Crystal & Method & Remark & Result \\
\hline
P2$_1$/c Mg$_3$P$_2$O$_8$(011)/C2/c NdNbO$_4$(010) interface & r2SCAN+rVV10 & - & interface separation energy 0.84 J m⁻²; shortest interatomic distance across the interface 1.97 Å; interface dipole potential 0.55 eV \\
F$\bar{4}$3m InAs(110)/F$\bar{4}$3m CdSe(110) & HSE06 & this method missed its lab check & conduction band offset (InAs relative to CdSe) -0.25 eV \\
YB2 on AlGaN2(0001) & r2SCAN & - & energy per unit interface area 0.68 J m⁻² \\
InGaAs$_2$(001)–TaRu interface & r2SCAN & - & energy per unit interface area 0.63 J m⁻² \\
SrGe on InAlP2(001) & r2SCAN & - & energy per unit interface area -0.32 J m⁻² \\
P6$_3$/mmc Ti$_2$InN(0001)/Pcca BiGaO$_3$(001) interface & r2SCAN+rVV10 & - & shortest interatomic distance across the interface 1.95 Å; interface dipole potential -0.06 eV \\
AlSb$_{0.5}$P$_{0.5}$/Mg$_{0.625}$Hg$_{0.375}$Se on InP(110) & HSE06 + SOC & this method failed a lab check: barrier for electrons & conduction band offset (Mg0.625Hg0.375Se relative to AlSb0.5P0.5) -0.718 eV \\
Pmc21 ScAlN2(110) [wurtzite (10-10)] on F-43m InAs(110) & r2SCAN+rVV10 & - & interface separation energy 0.83 J m⁻²; shortest interatomic distance across the interface 1.98 Å; interface dipole potential -1.95 eV \\
F$\bar{4}$3m ZnTe(110)/F$\bar{4}$3m CuI(110) & r2SCAN+rVV10 with dielectric-dependent hybrid r2SCAN band edges & not checked against measurements & valence band offset (ZnTe relative to CuI) 0.11 eV; conduction band offset (ZnTe relative to CuI) -0.53 eV \\
I$\bar{4}$2d CdSiAs$_2$(110)/I$\bar{4}$2d AgInS$_2$(110), lattice match 3 & r2SCAN+rVV10 & this method missed its lab check & valence band offset (CdSiAs$_2$ relative to AgInS$_2$) 0.35 eV; conduction band offset (CdSiAs$_2$ relative to AgInS$_2$) 0.67 eV \\
P-6m2 TaN(10-11) on R-3m KErTe2(0001) & r2SCAN+rVV10 with HSE06 band edges & this method failed a lab check: a barrier's change between two metals on one substrate; 4f levels left out & n-type barrier height 1.67 eV; p-type barrier height -0.03 eV \\
Au(111) on ZnTiO3(0001) (ilmenite structure) & r2SCAN+rVV10 & this method failed a lab check: a work of adhesion's change between two substrates & work of interfacial separation per unit area 0.89 J m⁻²; work of adhesion (lesser of the work of separation and twice the metal surface energy) 0.89 J m⁻²; contact angle 106 ° \\
Al$_{0.8}$Si$_{0.2}$O$_{1.37}$N$_{0.15}$ on top of GaAs & dielectric-dependent PBE0 & a learned potential made the glass; this method failed its lab check & calculated gate dielectric bandgap 7.020 eV \\
amorphous Zr0.8Mg0.2O1.8 on 4H-SiC & r2SCAN with hybrid band edges & a learned potential made the glass; this method failed a lab check: barrier for electrons & ΔE$_c$ (Zr$_{0.8}$Mg$_{0.2}$O$_{1.8}$ relative to 4H-SiC) 0.545 eV \\
AgTaO3/SrTiO3 on SrTiO3(001) & a dielectric-dependent hybrid + SOC & - & valence band offset (AgTaO$_3$ relative to SrTiO$_3$) 0.315 eV; calculated band gap E$_g$ of AgTaO$_3$ 3.285 eV; calculated band gap E$_g$ of SrTiO$_3$ 3.447 eV \\
P$\bar{4}$m2 AlInP$_2$(100) [zincblende (110)]/I$\bar{4}$2d CdGeAs$_2$(110), lattice match 2 & r2SCAN+rVV10 with dielectric-dependent hybrid r2SCAN band edges & this method missed its lab check & valence band offset (AlInP$_2$ relative to CdGeAs$_2$) -0.76 eV; conduction band offset (AlInP$_2$ relative to CdGeAs$_2$) 1.15 eV \\
Pm$\bar{3}$m TbMg(110)/P6$_4$22 TaSi$_2$(10$\bar{1}$0) interface & r2SCAN+rVV10 & - & interface separation energy 3.25 J m⁻²; shortest interatomic distance across the interface 2.63 Å; CPD -0.84 eV \\
Fd-3m Ge(111) on P-3m1 SrMg2Sb2(0001) & r2SCAN+rVV10 with HSE06 band edges & - & valence band offset (Ge relative to SrMg$_2$Sb$_2$) 0.28 eV; conduction band offset (Ge relative to SrMg$_2$Sb$_2$) -0.34 eV \\
HfO$_2$ with a crystalline Ta$_3$WN$_4$ overlayer, with 7 interfacial O atoms per nm² & r2SCAN & a learned potential made the glass & work function of the metal surface exposed by separating the interface 6.769 eV \\
P4/mmm TiAl(101) on C2/c CaAl4O7(110) & r2SCAN+rVV10 with HSE06 band edges & this method failed a lab check: a barrier's change between two metals on one substrate & n-type barrier height 1.57 eV; p-type barrier height 4.31 eV \\
Si(100)–IrGa interface & r2SCAN & - & energy per unit interface area -0.19 J m⁻² \\
I4/mmm WSi2(110) on P-3m1 SrMg2As2(0001) & r2SCAN+rVV10 with HSE06 band edges & this method failed a lab check: a barrier's change between two metals on one substrate & n-type barrier height 0.41 eV; p-type barrier height 1.44 eV \\
c-BN(110)–Au interface & r2SCAN & - & energy per unit interface area 3.76 J m⁻² \\
Fm$\bar{3}$m YSb(100)/P2$_1$ HfZrO$_4$(001) [ferroelectric hafnia (100)] interface & r2SCAN+rVV10 & - & shortest interatomic distance across the interface 2.16 Å; interface dipole potential -0.04 eV \\